Computed values

Formula, Space group, System, Theory, Remark, Result, measured
keatite (SiO2), "P43212, tetragonal", "(001) facet, thickness t = 9.1 Å", PBEsol, -, surface energy 1.96 J/m2, "SiO2 (amorphous): mean surface energy = 0.259 J/m² (296 K, heat of solution)"
trigonal ordered Si0.5Ge0.5, "P3m1, trigonal", "(11-20) facet, film thickness: 4.0 Å, termination: H", r2SCAN+SOC, doubtful: it includes the strain energy of another functional's geometry, surface energy relative to the bulk and H2 molecules 0.215 J/m², -
fluorite-type CoSi2, -, "(111) facet, thickness t = 9.2 Å", WC, doubtful: it includes the strain energy of another functional's geometry, surface energy 1.72 J/m2, -
Ba3Cd2Sb4, C2/m, "(010) surface, 7.4 Å film", LDA, -, calculated band gap 0.00 eV, -